Calculated properties

Compound, System, Functional, Remark, Result
tetragonal SrTiO3, "defect pair of magnesium at the titanium position and niobium at the titanium position, charge -1, atom: O with 1 Nb at 1.90 Å, 1 Mg at 2.01 Å and 4 Sr at 2.64 to 2.94 Å, 1.9 Å from the defect", r2SCAN ΔSCF, such values missed their lab check, ΔEB(O 1s) relative to the same site in the perfect lattice 0.17 eV; O 1s XPS chemical shift vs. the mean of all oxygen sites in the defect-free crystal 0.16 eV; initial-state contribution to the O 1s core-level shift relative to the same site in the perfect crystal -0.04 eV; final-state relaxation contribution to the O 1s BE shift from the perfect-lattice value at the same site 0.21 eV
amorphous In-Ga-Zn-O (In:Ga:Zn = 2:1:3), "O atom (neighbours Ga at 1.86 Å (which has 4 O), Zn at 1.99 Å (4 O), Zn at 2.09 Å (4 O), In at 2.18 Å (6 O)), defect-free quenched configuration #7", HSE06 ΔSCF on r2SCAN geometries, not checked against measurements; a learned potential made the glass, XPS chemical shift ΔEb of the O 1s level relative to its mean in the defect-free film 0.86 eV
"indium gallium oxide (amorphous, 3 In per 1 Ga)", "O atom (of a hydroxyl; neighbours In at 2.29 Å (which has 6 O), In at 2.40 Å (6 O), In at 2.44 Å (6 O); H at 0.981 Å; 0.98 Å from the defect) at interstitial H (charge +1; as a hydroxyl; nearest metals In at 2.5 Å, In at 2.7 Å, In at 2.9 Å, In at 3.2 Å and In at 3.3 Å)", HSE06 ΔSCF on r2SCAN geometries, "a learned potential made the glass; without the cell's charged background, about 0.2 eV higher per unit of positive charge", XPS chemical shift ΔEb of the O 1s level relative to its mean in the defect-free film 1.33 eV
"indium zinc oxide (amorphous, 2 In per 1 Zn)", "O atom (neighbours In at 2.10 Å (which has 5 O), In at 2.11 Å (5 O), In at 2.14 Å (5 O); 2.44 Å from the defect) at an O vacancy holding two H (charge 0; as two H on metals; the missing O was bonded to 4 In; nearest metals In at 2.1 Å, In at 2.3 Å, In at 2.4 Å, In at 2.8 Å and Zn at 3.7 Å)", r2SCAN ΔSCF, not checked against measurements; a learned potential made the glass, XPS chemical shift ΔEb of the O 1s level relative to its mean in the defect-free film -0.27 eV